Computed values

crystal & symmetry & case & method & remark & result \\
\hline
Au & Fm-3m & isolated [100] nanowire with a diameter of 1.32 nm, made, 32 atoms per unit cell & r²SCAN & - & mean change in bond length on relaxing from the ideal cut -0.7 %; largest distance between nuclei across the wire 11.6 Å \\
Si(100)-(2×1), with one H on each dimer atom & - & MoCl5 adsorbed on a full inhibitor layer of butylphosphonic acid (bound by BuPO3H2 + H* → PC4H10O3* + H2; 5.1 per nm²), less one molecule per cell,, 1.18 nm² cell & r²SCAN+rVV10 & - & shortest distance from the molecule's Cl to an inhibitor's H 2.59 Å; height of the precursor's Mo above the undisturbed layer's top heavy atom 1.0 Å \\
an O vacancy near the interface of amorphous Al2O3 on amorphous InGa3Zn2O8 & - & 1.9 Å into the amorphous Al2O3 from interface 1, at a site bonded to 2 Al + 1 Ga & TASK & one site in one model; a nearby site is lower; a lower state of another sort isn't counted; a lower structure may be missing; the same calculation in HSE06 missed its lab check & effective correlation energy U (charge +1) -0.37 eV \\
phosphosilicate glass (P/Si molar ratio 0.125, simulated as Si32P4O74) & - & one Kr atom, one amorphous cell, at its Si7P2O9 ring bottleneck, nearest atom 1.93 Å from the center in the gas-free matrix, minimum penetrant–matrix distance Kr–O 2.66 Å & rev-vdW-DF2 on r²SCAN+rVV10 geometries & not checked against measurements; the glass is a bond-switching model & barrier to permeation (highest point of the easiest path through the glass, relative to the free gas) 1.89 eV; barrier to diffusion (highest point of the easiest path through the glass, relative to the lowest site) 2.10 eV \\
In-Ga-Zn oxide (amorphous, 1:1:2 metal atomic ratio) & - & O atom (bonded to 3 In and 1 Ga; 3.45 Å from the defect) at an O vacancy holding one H (charge -1; as H on metal; the missing O was bonded to 1 Ga and 2 Zn; nearest metals Zn at 1.6 Å, Zn at 1.9 Å, Ga at 2.0 Å, Zn at 2.9 Å and Ga at 3.3 Å) & HSE06 on r²SCAN geometries & such values missed their lab check; a learned potential made the glass; it may ionize in a larger cell; metals trap two of the electrons, and in HSE06 such forms are almost never as stable as charge +1 & quadrupole coupling C_Q of ¹⁷O 3.14 MHz \\
CNH2(ads) on Ru(0001) & - & - & r²SCAN+rVV10//rev-vdW-DF2 & the same calculation in rev-vdW-DF2 missed its lab check & formation energy (against CH4(g), NH3(g) and H2(g)) 0.50 eV \\
AlEt3 adsorbed on β-Si3N4(0001) with 6.0 OH and 6.0 NH per nm² & - & molecularly adsorbed at 0.67 per nm² & r²SCAN+rVV10 & the surface is metastable, as it has a lower form & deformation energy of the surface 0.32 eV; deformation energy of the adsorbate 0.28 eV; interaction energy of the deformed adsorbate and surface -1.88 eV; nonlocal dispersion term of the adsorption energy -0.50 eV \\
amorphous SiO2 film surface with an areal OH density of 4.1/nm² & - & full inhibitor layer of butyl(dimethylamino)dimethylsilane (bound by SiMe2(nBu)(NMe2) + H* → SiC6H15* + C2H7N), A = 1.45 nm², θ = 2.1 molecules nm⁻² & r²SCAN+rVV10 & one patch of a glass that a learned potential made; the slab has a lower form & diameter of the widest opening once the most weakly held molecule is removed 5.6 Å; fraction of the surface covered by the molecules' van der Waals spheres 0.86; diameter of the widest opening 1.8 Å; mean height of the molecules' top atoms above the surface 4.3 Å \\
amorphous HfO2 sandwiched between TiN(001) electrodes with 5.2 additional O atoms/nm² & - & model's 38 N atoms bonded to six Ti in the electrode in a stack & PBEsol on r²SCAN geometries & atoms' shifts narrowly missed their lab check; one small model of the interface; the stack has a lower, rebuilt form & mean initial-state N 1s binding-energy shift (relative to the mean line inside the electrode) -0.16 eV; lowest initial-state N 1s binding-energy shift (relative to the mean line inside the electrode) -0.37 eV; highest initial-state N 1s binding-energy shift (relative to the mean line inside the electrode) 0.03 eV \\
α-Al2O3 & R-3c & Mn on Al's site, charge -1, 5 unpaired electrons, no free-carrier scattering, 1e20 defects/cm³, averaged over directions & r²SCAN + T-matrix and Boltzmann transport & this method missed its lab check on dopants that give free carriers; the defect's scattering is probably a little low; leaves out scattering by the defect's spin or reorientation & reduction of the lattice thermal conductivity at 300 K 19 %; added thermal resistivity at 300 K 5.8 m K/kW \\
an adatom of F on free-standing monolayer 2H-WS2 & - & - & HSE & - & most stable charge with Fermi level in mid gap 0.00 e; highest stable charge 1 e; lowest stable charge -1 e \\
clean GaN(10-10) & - & reaction Zn(C2H5)2(g) → ZnC2H5* + C2H5* (dissociative adsorption; ZnC2H5 goes to the N atom and C2H5 to the Ga atom) at two top atoms that surface each other across a trough (bare Ga and bare N), 1.32 nm² cell & rev-vdW-DF2//r²SCAN+rVV10 & not checked against measurements & reaction energy (from the separated reactants to the product) -1.89 eV \\